amorphous 4:1:1 indium-gallium-zinc oxide, O atom (neighbours Ga at 1.93 Å (which has 4 O), In at 2.11 Å (5 O), In at 2.13 Å (5 O), In at 2.24 Å (6 O)), defect-free quenched configuration #5, spectral broadening 1 eV, measured ZnO peak used as the energy calibration standard; LAK with a full core hole on r²SCAN geometries (remark: such values missed their lab check; a learned potential made the glass); 5th peak energy in O K-XANES (of 5 peaks): 546.9 eV
amorphous In-Ga oxide (In:Ga = 3:1), O atom (neighbours Ga at 1.91 Å (which has 4 O), Ga at 2.06 Å (5 O), In at 2.24 Å (6 O), In at 2.30 Å (5 O); 2.44 Å from the defect) at an O vacancy (charge 0; the missing O was bonded to 2 In and 1 Ga; nearest metals In at 1.9 Å, In at 2.1 Å, Ga at 2.1 Å, In at 3.4 Å and In at 3.5 Å), 1 eV broadening, energy scale calibrated to ZnO's measured peak; LAK with a full core hole on r²SCAN geometries (remark: such values missed their lab check; a learned potential made the glass; it may ionize in a larger cell); 5th peak energy in O K-XANES (of 5 peaks): 546.4 eV